A two-dimensional structure of HfSSe (#156) (3-layer-thick film) was studied in LDA (remark: doubtful), where its E_vac − E_CBM equals 5.29 eV.
Within PBEsol, the (11-20) surface of ordered In0.5Ga0.5As0.5Sb0.5 (#156) (8.6 Å thin film) is found to have an E_vac − E_CBM of 3.86 eV.
Within PBE+D3(BJ), a two-dimensional structure of W2MoS3Se3 (#8) (1 ML) (remark: doubtful) is found to have an E_vac − E_CBM of 3.83 eV.
A two-dimensional structure of rhombohedral WS2 (2-layer-thick film) was studied in HSE06@PBE (remark: doubtful), where its E_vac − E_CBM equals 3.51 eV.
Within LDA, a two-dimensional structure of tetradymite (Bi2Te2S) (2-layer-thick film) is found to have an E_vac − E_CBM of 4.76 eV.
The (11-20) surface of ordered In0.5Ga0.5Sb (#156) (8.9 Å thin film) was studied in PBE+D3(BJ), where its E_vac − E_CBM equals 3.60 eV.
A two-dimensional structure of SnHfO3 (#148) (1 ML) was studied in BLYP (remark: doubtful: the result may have an error that comes from the set-up or the analysis), where its E_vac − E_CBM equals 2.29 eV.
The (11-20) surface of CaTlScN2 (#160) (3.4 Å thin film) was studied in PBEsol, where its E_vac − E_CBM equals 2.08 eV.
Within LDA, a sheet of SnO2 (P63mc) (3 layers) (remark: doubtful) is found to have an E_vac − E_CBM of 6.96 eV. Measurements on SnO2 (phase not stated) find an electron affinity of 4.3 eV (conduction band minimum relative to vacuum).
The (11-20) surface of YSeH (P-6m2) (3.8 Å film) was studied in LAK, where its E_vac − E_CBM equals 4.45 eV.
The (001) surface of rock-salt ScN (Fm-3m) (6.8 Å film) was studied in HSE06+D3(BJ), where its E_vac − E_CBM equals 2.84 eV.
Within r2SCAN+D4, a sheet of δ-GaSe (P63mc) (4 layers) is found to have an E_vac − E_CBM of 3.92 eV. When GaSe (phase not stated) is measured, the electron affinity is 3.35 eV.
Within LAK, a two-dimensional structure of ordered InSb3Se3Te0.5S2.5 (remark: doubtful) is found to have an E_vac − E_CBM of 4.23 eV.
The (001) surface of PtSnS (P213) (6.1 Å film) was studied in PBE, where its E_vac − E_CBM equals 4.62 eV.
Within r2SCAN, the (110) surface of R-Nb2O5 (#12) (3.7 Å thin film) is found to have an E_vac − E_CBM of 4.05 eV. When Nb2O5 (phase not stated) is measured, the electron affinity is 4.25 eV.
Within PBE+D3, a two-dimensional structure of Sb2S3 (#166) (3-layer-thick film) is found to have an E_vac − E_CBM of 5.23 eV.
The (100) surface of In2GaP3 (#119) (8.1 Å thin film) was studied in HSE06@PBE, where its E_vac − E_CBM equals 3.75 eV.
Within PBEsol, the (001) surface of moganite (SiO2) (#15) (13.7 Å thin film) is found to have an E_vac − E_CBM of 4.78 eV. In experiments on SiO2 (phase not stated), the electron affinity is 0.9 eV.
Within LDA, the (11-20) surface of wurtzite MgTe (11.4 Å thin film) is found to have an E_vac − E_CBM of 3.34 eV.
Within LDA, the (001) surface of monoclinic ZrO2 (P21/c) (10.4 Å film) is found to have an E_vac − E_CBM of 3.90 eV. In the lab, ZrO2 (phase not stated) shows an electron affinity of 2.5 eV.
The (001) surface of argutite (GeO2) (8.7 Å thin film) was studied in MS2, where its E_vac − E_CBM equals 6.58 eV.
Within r2SCAN+D4, a two-dimensional structure of ordered InSe0.5S0.5 (remark: doubtful) is found to have an E_vac − E_CBM of 4.53 eV.
A (11-20) thin film of Na2HCl (~7 Å thick ({110} of the parent cubic lattice), outermost Cl replaced by F) was studied in PBE, where its E_vac − E_CBM equals 1.13 eV.
The (110) surface of chalcopyrite ZnGeP2 (I-42d) (5.8 Å film) was studied in PBE, where its E_vac − E_CBM equals 5.08 eV. In experiments on ZnGeP2 (I-42d), the electron affinity is 3.58 eV.
The (110) surface of fluorite SrF2 (6.0 Å thin film) was studied in LDA, where its E_vac − E_CBM equals 1.11 eV.
Within HSE06@PBE, the (010) surface of ordered GeSe0.5Te0.5 (#8) (8.1 Å thin film) is found to have an E_vac − E_CBM of 3.92 eV.
A (100) thin film of ordered Hf0.5Ti0.5O2 (thickness ~8 Å, Se replacing the outermost O atoms) was studied in PBE, where its E_vac − E_CBM equals 4.37 eV.
Within HSE06@PBE, the (001) surface of θ-Al2O3 (C2/m) (11.0 Å film) is found to have an E_vac − E_CBM of 3.40 eV. When Al2O3 (phase not stated) is measured, the electron affinity is 1 eV.
Within RPBE, the (11-20) surface of NaMoO2 (R-3m) (5.6 Å film) is found to have an E_vac − E_CBM of 1.54 eV.
Within HSE06@PBE, a two-dimensional structure of HfZr2Se6 (#148) (2-layer-thick film) is found to have an E_vac − E_CBM of 4.70 eV.
Within PBE, the (11-20) surface of ZnGeN2 (P3m1) (4.8 Å film) is found to have an E_vac − E_CBM of 5.15 eV.
The (001) surface of anhydrite (CaSO4) (10.5 Å thin film) was studied in r2SCAN, where its E_vac − E_CBM equals 1.13 eV.